formula, space group, theory, free-carrier plasma frequency [eV], RMS Fermi velocity [×10⁵ m/s], figure of merit ρ0λ [×10⁻¹⁶ Ω m²], "ωp,min [eV]", "ωp,max [eV]", ρλ along the most favorable axis [×10⁻¹⁶ Ω m²]
Zn2Ga8Sn, Cmmm, r2SCAN meta-GGA, 6.13, 9.09, 12.6, 5.76, 6.52, 10.7
CaHf2P3, P-3m1, r2SCAN meta-GGA, 3.91, 7.20, 23.5, 2.23, 4.52, 17.6
1H-CaAlSi, P-6m2, r2SCAN meta-GGA, 4.33, 7.07, 19.0, 3.53, 4.68, 16.5
Zr6CoP2, P-62m, r2SCAN meta-GGA, 3.15, 2.76, 14.6, 2.25, 4.42, 7.94
Rb3ZnCl6, Cmc21, r²SCAN+rVV10, 2.00, 9.52, 116, 0.00, 3.47, 38.7
YPt2Al9, I41/amd, r2SCAN meta-GGA, 3.20, 4.27, 22.5, 2.80, 3.88, 17.9
La2Au7Al12, P-3, r2SCAN meta-GGA, 3.99, 5.84, 19.1, 3.44, 4.90, 13.5
Ca2PdSn6, Amm2, r2SCAN meta-GGA, 4.69, 7.68, 18.8, 2.24, 5.66, 13.3